Simulation summary

crystal, space group, functional, bulk modulus [GPa]
SrIn2As2, #194, PBE, 43